First-principles data

DFT-HSE06 predicts that Mg2In2Te5 in P-3m1 has a net magnetic moment μ of 0.00 Bohr magnetons per atom.
DFT-r2SCAN predicts that a Sc2 Si4 Ti3(031) slab in Pnma has a surface energy γ of 1.89 J m-2.
DFT-r2SCAN gives a Cu1 Ga1 Ge1 Te4(100) slab in I-4 a surface energy γ of 0.34 J m-2.
DFT-r2SCAN gives InGa2AlO6 in C2/c (remark: without LO-TO splitting) a maximum zone-center phonon frequency (no LO-TO splitting) of 759 1/cm.